Computed values

LDA predicts that δ′-Ti2N [I41/amd] has an electronic DOS in a window of about ±0.2 eV centered on the Fermi energy of 0.410 states/eV per atom. SevenNet-0 (machine-learned potential) predicts that NbOS [Cmmm, #65] has a mean atomic volume of 15.8 Å^3/atom.